At the DFT (PBEsol) level, SnCu$_2$SSe$_2$ (Cmc2$_1$) (remark: without LO-TO splitting) shows a top zone-centre optical mode of 286 cm^-1.

According to DFT-LDA, Sn$_3$TeSe$_5$ (R3) ((0001) biaxial strain, ε = -1.5%) has an energy relative to the unstrained structure of 3.951 meV atom⁻¹ and a mean in-plane stress (negative in compression) of -1.675 GPa.

According to HSE06 hybrid DFT, Mn$_2$ZrO$_6$ (P$\bar{3}$1m) (pressure: 7.5 GPa) (remark: not the ground state) has a total magnetic moment per atom of 0.67 Bohr magnetons per atom.

At the r2SCAN+D4 level, ThOHBr (R$\bar{3}$m) shows a harmonic mean of the directional hole effective masses of 0.855 m0.

At the r2SCAN meta-GGA level, SnCdS$_2$ (P4/mmm) (remark: without LO-TO splitting) shows a top zone-centre optical mode of 189 cm^-1.

According to HSE06 hybrid DFT, MoTiGe$_2$Si$_2$ (Amm2) (remark: without LO-TO splitting) has a top zone-centre optical mode of 347 cm^-1.

At the r2SCAN+D3(BJ) level, Hf2Sn3S10 (P-3m1) (+1.8% shear strain between [11-20] and [0001]) shows an energy relative to the unstrained structure of 0.213 meV atom⁻¹ and a stress in shear of 0.166 GPa.

According to MACE-MPA-0 (machine-learned potential), W3Mo6Mn2Cr (Imm2) has an average volume per atom of 14.9 Å³/atom.

Experiment gives unstrained As2Se3 (amorphous) a density of 4.6 g/cm³. According to HSE06+D3, As$_2$Se$_3$ (R$\bar{3}$m) ((0001) biaxial strain, ε = +1.2%) has a lattice parameter a of 3.787 Å, a lattice parameter c of 27.88 Å, a ρ$_{calc}$ of 5.563 g/cc, a mean nearest-neighbor separation of 2.645 Å, a shortest Se–neighbor distance in the first coordination shell of 2.610 Å and a longest Se–neighbour distance in the first coordination sphere of 2.786 Å.

At the r2SCAN meta-GGA level, CoIrV (P6$_3$/mmc) ((0001) biaxial strain, ε = -0.75%) shows an average volume per atom of 12.2 Å³/atom.

According to HSE06 hybrid DFT, AlCa$_3$N$_3$ (P4/mmm) (uniaxial [001] strain of -1%) has an electronic DOS in a window of about ±0.2 eV centered on the Fermi energy of 0.131 states/eV per atom, an energy relative to the unstrained structure of 0.630 meV atom⁻¹ and a uniaxial stress (tension positive) of -1.259 GPa.

At the r2SCAN meta-GGA level, Ga$_4$NP$_3$ (Pmm2) shows a lowest optical phonon frequency at Γ (imaginary shown as negative) of 96.98 cm^-1.

According to rVV10, C$_2$BiO$_3$ (C2/m) has an average volume per atom of 14.1 Å³/atom.

At the HSE06 hybrid DFT level, Zr2TiNi (P4/mmm) shows a ΔH$_f$ of -0.12 eV atom⁻¹.

At the r2SCAN+D3(BJ)-ATM level, Sc4Se3O4 (Amm2) shows a ΔH$_f$ of -2.94 eV atom⁻¹.

According to PET-MAD-S 1.6 (machine-learned potential), Mg$_4$CdS$_4$Se (R3m) has an average volume per atom of 23.9 Å³/atom.

At the DFT (PBEsol) level, AlHg$_2$AgS$_4$ (I$\bar{4}$2m) (remark: doubtful) shows a harmonic mean of the directional hole effective masses of 1.085 m0.

At the rev-vdW-DF2 level, Cs4Mg2Pb2As3P (Fmm2) shows an electronic DOS in a window of about ±0.4 eV centered on the Fermi energy of 0.220 states/eV per atom.

According to mBEEF, ZnAu$_5$Sr (I$\bar{4}$m2) (remark: doubtful) has an electronic DOS in a window of about ±0.2 eV centered on the Fermi energy of 0.369 states/eV per atom.

According to DFT (PBEsol), Cs5AgO2Te (P4/mmm) has an effective mass of electrons of 0.49 m0.

According to MACE-MPA-0 (machine-learned potential), ordered Ba0.5Sr0.5SnSe3 (Amm2) has a lowest optical phonon frequency at Γ (imaginary shown as negative) of 26.25 cm^-1.

At the HSE06 hybrid DFT level, AlSc$_3$N$_4$ (Pm$\bar{3}$m) (pressure: 4 GPa) shows a calculated E$_g$ of 1.42 eV.

At the DFT (PBEsol) level, Si$_5$C$_4$Ge (I$\bar{4}$m2) (remark: without LO-TO splitting) shows a top zone-centre optical mode of 802 cm^-1.

According to PET-OMat-S (machine-learned potential), AlHf$_2$ (I4/mcm) has a lowest optical phonon frequency at Γ (imaginary shown as negative) of 65.86 cm^-1.